Within DFT-r2SCAN, the 155Gd Mössbauer spectrum of GdCaO2 in R-3m is found to have a δ(Gd) relative to the SmPd3 source of 0.67 mm/s, a nuclear quadrupole coupling constant of gadolinium of -1.52 mm/s, a principal EFG component Vzz at the Gd site of -3.45 ×10²¹ V/m² and a Gd quadrupolar asymmetry parameter ηQ of 0.30. The 155Gd Mössbauer spectrum of ScCu2GdO2Se2 in P4mm was studied in DFT-r2SCAN, where its δ(Gd) relative to the SmPd3 source equals 0.51 mm/s, its nuclear quadrupole coupling constant of gadolinium equals 3.45 mm/s, its principal EFG component Vzz at the Gd site equals 7.84 ×10²¹ V/m² and its Gd quadrupolar asymmetry parameter ηQ equals 0.00. The 155Gd Mössbauer spectrum of WGd3O6Cl3 in P6_3/m was studied in DFT-r2SCAN, where its δ(Gd) relative to the SmPd3 source equals 0.63 mm/s, its nuclear quadrupole coupling constant of gadolinium equals -1.28 mm/s, its principal EFG component Vzz at the Gd site equals -2.92 ×10²¹ V/m² and its Gd quadrupolar asymmetry parameter ηQ equals 0.45. Within DFT-r2SCAN, the 155Gd Mössbauer spectrum of Gd2USe5 in Pnma is found to have a δ(Gd) relative to the SmPd3 source of 0.66 mm/s, a nuclear quadrupole coupling constant of gadolinium of 3.18 mm/s, a principal EFG component Vzz at the Gd site of 7.23 ×10²¹ V/m² and a Gd quadrupolar asymmetry parameter ηQ of 0.90. The 155Gd Mössbauer spectrum of Re4GdSi2 in Pnnm was studied in DFT-r2SCAN, where its δ(Gd) relative to the SmPd3 source equals 0.50 mm/s, its nuclear quadrupole coupling constant of gadolinium equals -2.19 mm/s, its principal EFG component Vzz at the Gd site equals -4.97 ×10²¹ V/m² and its Gd quadrupolar asymmetry parameter ηQ equals 0.96. Within r2SCAN+rVV10, the 155Gd Mössbauer spectrum of CeGdSe4S2 in Amm2 is found to have a δ(Gd) relative to the SmPd3 source of 0.62 mm/s, a nuclear quadrupole coupling constant of gadolinium of 0.70 mm/s, a principal EFG component Vzz at the Gd site of 1.59 ×10²¹ V/m² and a Gd quadrupolar asymmetry parameter ηQ of 0.11. The 155Gd Mössbauer spectrum of NiGdSb2 in P4/nmm was studied in DFT-r2SCAN, where its δ(Gd) relative to the SmPd3 source equals 0.63 mm/s, its nuclear quadrupole coupling constant of gadolinium equals -1.63 mm/s, its principal EFG component Vzz at the Gd site equals -3.71 ×10²¹ V/m² and its Gd quadrupolar asymmetry parameter ηQ equals 0.00. The 155Gd Mössbauer spectrum of HgAgGd2 in Fm-3m was studied in DFT-r2SCAN, where its δ(Gd) relative to the SmPd3 source equals 0.26 mm/s and its nuclear quadrupole coupling constant of gadolinium equals 0.14 mm/s. The 155Gd Mössbauer spectrum of RhGdSi3 in I4mm was studied in DFT-r2SCAN, where its δ(Gd) relative to the SmPd3 source equals 0.64 mm/s, its nuclear quadrupole coupling constant of gadolinium equals 1.79 mm/s, its principal EFG component Vzz at the Gd site equals 4.06 ×10²¹ V/m² and its Gd quadrupolar asymmetry parameter ηQ equals 0.00. The 155Gd Mössbauer spectrum of GdNi7O12 in Im-3 was studied in DFT-r2SCAN, where its δ(Gd) relative to the SmPd3 source equals 0.65 mm/s and its nuclear quadrupole coupling constant of gadolinium equals 0.00 mm/s. The 155Gd Mössbauer spectrum of GdCmZr2O7 in Imma was studied in DFT-r2SCAN, where its δ(Gd) relative to the SmPd3 source equals 0.63 mm/s, its nuclear quadrupole coupling constant of gadolinium equals -9.85 mm/s, its principal EFG component Vzz at the Gd site equals -22.4 ×10²¹ V/m² and its Gd quadrupolar asymmetry parameter ηQ equals 0.05. Within r2SCAN+rVV10, the 155Gd Mössbauer spectrum of CsGdZnS3 in Cmcm is found to have a δ(Gd) relative to the SmPd3 source of 0.50 mm/s, a nuclear quadrupole coupling constant of gadolinium of 3.05 mm/s, a principal EFG component Vzz at the Gd site of 6.93 ×10²¹ V/m² and a Gd quadrupolar asymmetry parameter ηQ of 0.44. Within DFT-r2SCAN, the 155Gd Mössbauer spectrum of Ga2Sc2Gd2O in I4/mmm is found to have a δ(Gd) relative to the SmPd3 source of 0.44 mm/s, a nuclear quadrupole coupling constant of gadolinium of 2.75 mm/s, a principal EFG component Vzz at the Gd site of 6.24 ×10²¹ V/m² and a Gd quadrupolar asymmetry parameter ηQ of 0.00. The 155Gd Mössbauer spectrum of GdRbTe2 in R-3m was studied in r2SCAN+rVV10, where its δ(Gd) relative to the SmPd3 source equals 0.54 mm/s, its nuclear quadrupole coupling constant of gadolinium equals 0.38 mm/s, its principal EFG component Vzz at the Gd site equals 0.86 ×10²¹ V/m² and its Gd quadrupolar asymmetry parameter ηQ equals 0.08. The 155Gd Mössbauer spectrum of Hg3Gd in P6_3/mmc was studied in DFT-r2SCAN, where its δ(Gd) relative to the SmPd3 source equals 0.58 mm/s, its nuclear quadrupole coupling constant of gadolinium equals 1.49 mm/s, its principal EFG component Vzz at the Gd site equals 3.39 ×10²¹ V/m² and its Gd quadrupolar asymmetry parameter ηQ equals 0.00. The 155Gd Mössbauer spectrum of Sc2Gd2Ge2O in I4/mmm was studied in DFT-r2SCAN, where its δ(Gd) relative to the SmPd3 source equals 0.50 mm/s, its nuclear quadrupole coupling constant of gadolinium equals 1.05 mm/s, its principal EFG component Vzz at the Gd site equals 2.39 ×10²¹ V/m² and its Gd quadrupolar asymmetry parameter ηQ equals 0.00. Within DFT-r2SCAN, the 155Gd Mössbauer spectrum of In5Gd3O12 in Ia-3d is found to have a δ(Gd) relative to the SmPd3 source of 0.57 mm/s, a nuclear quadrupole coupling constant of gadolinium of -2.85 mm/s, a principal EFG component Vzz at the Gd site of -6.47 ×10²¹ V/m² and a Gd quadrupolar asymmetry parameter ηQ of 0.89. Within DFT-r2SCAN, the 155Gd Mössbauer spectrum of Cr2GdCsO8 in P-3m1 is found to have a δ(Gd) relative to the SmPd3 source of 0.53 mm/s, a nuclear quadrupole coupling constant of gadolinium of -3.81 mm/s, a principal EFG component Vzz at the Gd site of -8.66 ×10²¹ V/m² and a Gd quadrupolar asymmetry parameter ηQ of 0.00. Within DFT-r2SCAN, the 155Gd Mössbauer spectrum of Al8Cr4Gd in I4/mmm is found to have a δ(Gd) relative to the SmPd3 source of 0.51 mm/s, a nuclear quadrupole coupling constant of gadolinium of 4.29 mm/s, a principal EFG component Vzz at the Gd site of 9.75 ×10²¹ V/m² and a Gd quadrupolar asymmetry parameter ηQ of 0.00. Within r2SCAN+rVV10, the 155Gd Mössbauer spectrum of GdNa3I3Br3 in R3 is found to have a δ(Gd) relative to the SmPd3 source of 0.54 mm/s, a nuclear quadrupole coupling constant of gadolinium of 0.18 mm/s, a principal EFG component Vzz at the Gd site of 0.40 ×10²¹ V/m² and a Gd quadrupolar asymmetry parameter ηQ of 0.00. The 155Gd Mössbauer spectrum of Ag4Y3Gd in P4/mmm was studied in DFT-r2SCAN, where its δ(Gd) relative to the SmPd3 source equals 0.16 mm/s, its nuclear quadrupole coupling constant of gadolinium equals -1.16 mm/s, its principal EFG component Vzz at the Gd site equals -2.64 ×10²¹ V/m² and its Gd quadrupolar asymmetry parameter ηQ equals 0.00. The 155Gd Mössbauer spectrum of Al3GdC3 in P6_3/mmc was studied in DFT-r2SCAN, where its δ(Gd) relative to the SmPd3 source equals 0.36 mm/s, its nuclear quadrupole coupling constant of gadolinium equals -2.98 mm/s, its principal EFG component Vzz at the Gd site equals -6.78 ×10²¹ V/m² and its Gd quadrupolar asymmetry parameter ηQ equals 0.00. Within DFT-r2SCAN, the 155Gd Mössbauer spectrum of Ga2CuMg3Gd3 in P-62m is found to have a δ(Gd) relative to the SmPd3 source of 0.36 mm/s, a nuclear quadrupole coupling constant of gadolinium of 4.50 mm/s and a principal EFG component Vzz at the Gd site of 10.2 ×10²¹ V/m². The 155Gd Mössbauer spectrum of Gd2CuZnAs2O2 in P-4m2 was studied in DFT-r2SCAN, where its δ(Gd) relative to the SmPd3 source equals 0.51 mm/s, its nuclear quadrupole coupling constant of gadolinium equals 5.52 mm/s, its principal EFG component Vzz at the Gd site equals 12.6 ×10²¹ V/m² and its Gd quadrupolar asymmetry parameter ηQ equals 0.03.